[r2SCAN+rVV10] KNa3Te6Th2 (#12): electric field gradient Vzz at K = 0.99 ×10²¹ V/m², asymmetry parameter of the electric field gradient at K = 0.69, magnitude of the K quadrupole coupling constant = 1.44 MHz, highest nuclear quadrupole resonance frequency of potassium = 0.775 MHz, electric field gradient Vzz at Th = -8.64 ×10²¹ V/m², asymmetry parameter of the electric field gradient at Th = 0.74
[r2SCAN+rVV10] I8Sn3Sr (#166): electric field gradient Vzz at Sr = 0.52 ×10²¹ V/m², asymmetry parameter of the electric field gradient at Sr = 0.00, magnitude of the Sr quadrupole coupling constant = 3.82 MHz, highest nuclear quadrupole resonance frequency of strontium = 0.637 MHz, electric field gradient Vzz at Sn = 0.91 ×10²¹ V/m², asymmetry parameter of the electric field gradient at Sn = 0.45
[DFT-r2SCAN] AgHf5Ru4 (#123): electric field gradient Vzz at Ag = 4.11 ×10²¹ V/m², asymmetry parameter of the electric field gradient at Ag = 0.00
[r2SCAN+U+rVV10] W2NI8 (P-1): electric field gradient Vzz at W = -17.6 ×10²¹ V/m², asymmetry parameter of the electric field gradient at W = 0.05, electric field gradient Vzz at N = -4.79 ×10²¹ V/m², asymmetry parameter of the electric field gradient at N = 0.37, magnitude of the N quadrupole coupling constant = 2.37 MHz, highest nuclear quadrupole resonance frequency of nitrogen = 1.99 MHz
[r2SCAN+U] Cl2CoO6Se2Sr2 (#14): electric field gradient Vzz at Sr = -5.16 ×10²¹ V/m², asymmetry parameter of the electric field gradient at Sr = 0.71, magnitude of the Sr quadrupole coupling constant = 38.0 MHz, highest nuclear quadrupole resonance frequency of strontium = 6.07 MHz, electric field gradient Vzz at Co = -8.36 ×10²¹ V/m², asymmetry parameter of the electric field gradient at Co = 0.98
[DFT-r2SCAN] CuGeLa3 (#12): electric field gradient Vzz at Cu = 6.75 ×10²¹ V/m², asymmetry parameter of the electric field gradient at Cu = 0.44, magnitude of the Cu quadrupole coupling constant = 35.9 MHz, highest nuclear quadrupole resonance frequency of copper = 18.5 MHz, electric field gradient Vzz at Ge = -2.51 ×10²¹ V/m², asymmetry parameter of the electric field gradient at Ge = 0.54
[DFT-r2SCAN] TiP (P63/mmc): electric field gradient Vzz at Ti = -5.21 ×10²¹ V/m², asymmetry parameter of the electric field gradient at Ti = 0.00, magnitude of the Ti quadrupole coupling constant = 31.1 MHz, highest nuclear quadrupole resonance frequency of titanium = 6.67 MHz, electric field gradient Vzz at P = 0.64 ×10²¹ V/m², asymmetry parameter of the electric field gradient at P = 0.00
[DFT-r2SCAN] triplite-type Cd2FO4P: electric field gradient Vzz at P = 0.51 ×10²¹ V/m², asymmetry parameter of the electric field gradient at P = 0.36, electric field gradient Vzz at F = 2.80 ×10²¹ V/m², asymmetry parameter of the electric field gradient at F = 0.40
[DFT-r2SCAN] As4BaCuHf2 (#63): electric field gradient Vzz at Ba = 3.49 ×10²¹ V/m², asymmetry parameter of the electric field gradient at Ba = 0.74, magnitude of the Ba quadrupole coupling constant = 19.9 MHz, highest nuclear quadrupole resonance frequency of barium = 10.8 MHz, electric field gradient Vzz at Hf = 2.40 ×10²¹ V/m², asymmetry parameter of the electric field gradient at Hf = 0.65
[r2SCAN+rVV10] C6H12PN3S (#160): electric field gradient Vzz at S = 18.7 ×10²¹ V/m², asymmetry parameter of the electric field gradient at S = 0.00, magnitude of the S quadrupole coupling constant = 31.4 MHz, highest nuclear quadrupole resonance frequency of sulfur = 15.7 MHz
[r2SCAN+rVV10] AuBaSb (#194): electric field gradient Vzz at Ba = -1.19 ×10²¹ V/m², asymmetry parameter of the electric field gradient at Ba = 0.00, magnitude of the Ba quadrupole coupling constant = 6.79 MHz, highest nuclear quadrupole resonance frequency of barium = 3.39 MHz, electric field gradient Vzz at Sb = -26.1 ×10²¹ V/m², asymmetry parameter of the electric field gradient at Sb = 0.00
[r2SCAN+rVV10] Cl2Cu2IK (#11): electric field gradient Vzz at K = 0.82 ×10²¹ V/m², asymmetry parameter of the electric field gradient at K = 0.59, magnitude of the K quadrupole coupling constant = 1.19 MHz, highest nuclear quadrupole resonance frequency of potassium = 0.629 MHz, electric field gradient Vzz at Cu = 2.49 ×10²¹ V/m², asymmetry parameter of the electric field gradient at Cu = 0.51
[DFT-r2SCAN] N3NbSr2 (#15): electric field gradient Vzz at Sr = -8.84 ×10²¹ V/m², asymmetry parameter of the electric field gradient at Sr = 0.62, magnitude of the Sr quadrupole coupling constant = 65.2 MHz, highest nuclear quadrupole resonance frequency of strontium = 10.5 MHz, electric field gradient Vzz at Nb = 9.36 ×10²¹ V/m², asymmetry parameter of the electric field gradient at Nb = 0.05
[r2SCAN+rVV10] C13H14Br2Ti (#15): electric field gradient Vzz at Ti = -0.43 ×10²¹ V/m², asymmetry parameter of the electric field gradient at Ti = 0.97, magnitude of the Ti quadrupole coupling constant = 2.57 MHz, highest nuclear quadrupole resonance frequency of titanium = 0.494 MHz, electric field gradient Vzz at Br = 22.4 ×10²¹ V/m², asymmetry parameter of the electric field gradient at Br = 0.67
[DFT-r2SCAN] La8Ag2Ga (C2/m): electric field gradient Vzz at Ag = 7.25 ×10²¹ V/m², asymmetry parameter of the electric field gradient at Ag = 0.88, electric field gradient Vzz at Ga = -4.30 ×10²¹ V/m², asymmetry parameter of the electric field gradient at Ga = 0.76, magnitude of the Ga quadrupole coupling constant = 17.8 MHz, highest nuclear quadrupole resonance frequency of gallium = 9.70 MHz
[DFT-r2SCAN] Hf6InZn (#123): electric field gradient Vzz at Zn = -0.35 ×10²¹ V/m², asymmetry parameter of the electric field gradient at Zn = 0.00, magnitude of the Zn quadrupole coupling constant = 1.03 MHz, highest nuclear quadrupole resonance frequency of zinc = 0.310 MHz, electric field gradient Vzz at In = 0.84 ×10²¹ V/m², asymmetry parameter of the electric field gradient at In = 0.00